With DFT-r2SCAN, we obtain for HfNbMo2 [Pm] (on the lattice of TiNbMo2) a near-Fermi-level density of states (DOS, window half-width ≈ 0.2 eV) of 0.881 states/eV per atom, a mean magnitude of the group velocity on the Fermi surface of 4.893 10⁵ m/s, a free-carrier plasma energy averaged over all directions of 7.173 eV and a directionally averaged resistivity–mean free path product of 6.291 10⁻¹⁶ Ω m².
Calculations on cubic AgNiP [F-43m, #216] (lattice parameters set to CuNiP values) with DFT-HSE06 yield a near-Fermi-level density of states (DOS, window half-width ≈ 0.2 eV) of 0.384 states/eV per atom and a maximum site-projected spin moment of 0.051 Bohr magnetons.
With WC, we obtain for cubic HfAuZn2 [F-43m, #216] (lattice parameters set to HfPdZn2 values) a near-Fermi-level density of states (DOS, window half-width ≈ 0.2 eV) of 0.322 states/eV per atom and a mean magnitude of the group velocity on the Fermi surface of 7.129 10⁵ m/s.
With DFT-HSE06, we obtain for CaLaPdZn2 [Imm2] (+2.4% biaxial strain in the (100) plane) a near-Fermi-level density of states (DOS, window half-width ≈ 0.2 eV) of 0.632 states/eV per atom, a strain energy per atom of 6.662 meV/atom and an average in-plane normal stress (+ tensile, − compressive) of 1.786 GPa.
With DFT-PBEsol, we obtain for hexagonal ReRu2 [P6_3/mmc, #194] a near-Fermi-level density of states (DOS, window half-width ≈ 0.2 eV) of 0.744 states/eV per atom, a modulus of rigidity (Hill average) of 215.0 GPa, an E_VRH of 538.1 GPa, a C11 of 638.5 GPa, a C12 of 225.7 GPa and a C13 of 201.8 GPa.
Calculations on C49-titanium disilicide with HSE12s+SOC yield a near-Fermi-level density of states (DOS, window half-width ≈ 0.2 eV) of 0.197 states/eV per atom.
With DFT (LDA), we obtain for rhombohedral MgCd2SnO4 [R3m, #160] (lattice parameters set to MgCd2ZnO4 values) a near-Fermi-level density of states (DOS, window half-width ≈ 0.2 eV) of 0.169 states/eV per atom.
With optB86b-vdW, we obtain for SrPdCd4 [P-6m2] (on the lattice of SrPdAg4) a near-Fermi-level density of states (DOS, window half-width ≈ 0.2 eV) of 0.520 states/eV per atom.
Calculations on trigonal CaLa2Te3 [P-3m1, #164] (+5.4% [0001]/[1-100] shear strain) with OFR2 yield a near-Fermi-level density of states (DOS, window half-width ≈ 0.2 eV) of 0.460 states/eV per atom, a strain energy per atom of 13.67 meV/atom and a σ_shear of 2.534 GPa.
Calculations on cubic HfTaV4 [F-43m, #216] with DFT (LDA) yield a near-Fermi-level density of states (DOS, window half-width ≈ 0.2 eV) of 1.642 states/eV per atom.
With DFT-PBEsol, we obtain for tetragonal Zr2TaSi2 [P4/mbm, #127] a near-Fermi-level density of states (DOS, window half-width ≈ 0.2 eV) of 0.411 states/eV per atom, a modulus of rigidity (Hill average) of 114.9 GPa, an E_VRH of 280.8 GPa, a C11 of 336.9 GPa, a C12 of 88.26 GPa and a C13 of 108.7 GPa.
With r2SCAN+SOC, we obtain for rhombohedral Au3GaAlSb5 [R3m, #160] (lattice parameters set to In3GaAlSb5 values) a near-Fermi-level density of states (DOS, window half-width ≈ 0.2 eV) of 0.592 states/eV per atom.
With optB86b-vdW, we obtain for Zr2TiAu [P4/mmm] (-1.6% biaxial strain in the (100) plane) a near-Fermi-level density of states (DOS, window half-width ≈ 0.2 eV) of 0.854 states/eV per atom and a mean magnitude of the group velocity on the Fermi surface of 2.823 10⁵ m/s.
Calculations on tetragonal TaNbAg [P4/nmm, #129] with SG4 yield a near-Fermi-level density of states (DOS, window half-width ≈ 0.2 eV) of 0.643 states/eV per atom.
With AM05, we obtain for tetragonal Ti3Zn2Ga [P4/mmm, #123] ((001) in-plane biaxial strain of +0.75%) a near-Fermi-level density of states (DOS, window half-width ≈ 0.2 eV) of 0.951 states/eV per atom, a strain energy per atom of 0.717 meV/atom and an average in-plane normal stress (+ tensile, − compressive) of 0.935 GPa.
With WC, we obtain for tetragonal CoNi2Ga [P4/mmm, #123] (uniaxially strained by -1% along [001]) a near-Fermi-level density of states (DOS, window half-width ≈ 0.2 eV) of 1.191 states/eV per atom, a mean magnitude of the group velocity on the Fermi surface of 1.878 10⁵ m/s, a near-EF spin polarization of -75.90 % and a maximum site-projected spin moment of 1.345 Bohr magnetons.
Calculations on monoclinic PdPtAuCu2 [Cm, #8] (P = 2.5 GPa) with rev-vdW-DF2 yield a near-Fermi-level density of states (DOS, window half-width ≈ 0.2 eV) of 0.435 states/eV per atom.
With DFT-r2SCAN, we obtain for cubic Ni8N [Fm-3m, #225] a near-Fermi-level density of states (DOS, window half-width ≈ 0.2 eV) of 1.174 states/eV per atom, a near-EF spin polarization of -50.87 % and a maximum site-projected spin moment of 0.827 Bohr magnetons.
With AM05, we obtain for RuCu [Amm2] a near-Fermi-level density of states (DOS, window half-width ≈ 0.2 eV) of 0.926 states/eV per atom.
Calculations on full-Heusler Co2MnGa (uniaxially strained by +4.5% along [111]) with DFT-HSE06 yield a near-Fermi-level density of states (DOS, window half-width ≈ 0.2 eV) of 0.252 states/eV per atom, a near-EF spin polarization of 0.03 % and a maximum site-projected spin moment of 4.053 Bohr magnetons. In the lab, unstrained Co2MnGa (L21, Fm-3m) shows an ordered moment of 3 μB (for Mn).
With r2SCAN+D3(BJ), we obtain for tetragonal MoSbBi [I4/mmm, #139] (P = 2 GPa) (remark: doubtful) a near-Fermi-level density of states (DOS, window half-width ≈ 0.2 eV) of 0.521 states/eV per atom.
Calculations on tetragonal ScAg2Si2 [I4/mmm, #139] with DFT-r2SCAN yield a near-Fermi-level density of states (DOS, window half-width ≈ 0.2 eV) of 0.245 states/eV per atom, a modulus of rigidity (Hill average) of 43.09 GPa, an E_VRH of 114.3 GPa, a C11 of 145.6 GPa, a C12 of 91.59 GPa and a C13 of 82.51 GPa.
With rev-vdW-DF2, we obtain for Mn2Ge [P63/mmc] (+0.5% biaxial strain in the (0001) plane) a near-Fermi-level density of states (DOS, window half-width ≈ 0.2 eV) of 0.959 states/eV per atom, a near-EF spin polarization of -18.06 %, a maximum site-projected spin moment of 2.284 Bohr magnetons, a strain energy per atom of 0.642 meV/atom and an average in-plane normal stress (+ tensile, − compressive) of 2.034 GPa.
With DFT-PBEsol, we obtain for Y2BiO2 [I4/mmm] (-2.4% biaxial strain in the (100) plane) a near-Fermi-level density of states (DOS, window half-width ≈ 0.2 eV) of 0.122 states/eV per atom and an average in-plane normal stress (+ tensile, − compressive) of -2.811 GPa.
With HSE12, we obtain for cubic TaCu3 [Pm-3m, #221] a near-Fermi-level density of states (DOS, window half-width ≈ 0.2 eV) of 0.746 states/eV per atom, a mean magnitude of the group velocity on the Fermi surface of 3.216 10⁵ m/s, a C11 of 122.3 GPa, a C12 of 170.6 GPa and a C44 of 49.97 GPa.
With DFT-PBEsol, we obtain for cubic trinickel aluminide [Fm-3m, #225] a near-Fermi-level density of states (DOS, window half-width ≈ 0.2 eV) of 0.726 states/eV per atom and a mean magnitude of the group velocity on the Fermi surface of 2.967 10⁵ m/s.
With vdW-DF3-opt2, we obtain for CaScCu2Pb2 [P-3m1] (+1.5% biaxial strain in the (0001) plane, other dimensions held) a near-Fermi-level density of states (DOS, window half-width ≈ 0.2 eV) of 0.497 states/eV per atom and an average in-plane normal stress (+ tensile, − compressive) of 2.309 GPa.
With HISS+SOC, we obtain for orthorhombic Pt2CuLi [Pmmm, #47] a near-Fermi-level density of states (DOS, window half-width ≈ 0.2 eV) of 0.347 states/eV per atom and a mean magnitude of the group velocity on the Fermi surface of 7.534 10⁵ m/s.
With HISS, we obtain for orthorhombic cobalt monoboride [Pnma, #62] ((001) in-plane biaxial strain of +1.6%) a near-Fermi-level density of states (DOS, window half-width ≈ 0.2 eV) of 0.072 states/eV per atom, a strain energy per atom of 6.718 meV/atom and an average in-plane normal stress (+ tensile, − compressive) of 8.748 GPa.
With DFT (LDA), we obtain for tetragonal BaCuSiGe2 [I4mm, #107] a near-Fermi-level density of states (DOS, window half-width ≈ 0.2 eV) of 0.192 states/eV per atom.
Calculations on TiPd4 [I4/m] (on the lattice of TiCu4) with DFT-PBEsol yield a near-Fermi-level density of states (DOS, window half-width ≈ 0.2 eV) of 0.864 states/eV per atom, a free-carrier plasma energy averaged over all directions of 3.170 eV, an intraband plasma energy for polarisation parallel to the basal plane of 3.156 eV, a Drude plasma energy ħω_p along the c axis of 3.197 eV, a directionally averaged resistivity–mean free path product of 12.68 10⁻¹⁶ Ω m² and a product of resistivity and electron mean free path in the ab plane of 13.63 10⁻¹⁶ Ω m².
Calculations on monoclinic CuIn [C2/m, #12] with DFT-PBEsol yield a near-Fermi-level density of states (DOS, window half-width ≈ 0.2 eV) of 0.249 states/eV per atom, a mean magnitude of the group velocity on the Fermi surface of 11.13 10⁵ m/s, a free-carrier plasma energy averaged over all directions of 7.544 eV and a directionally averaged resistivity–mean free path product of 10.83 10⁻¹⁶ Ω m².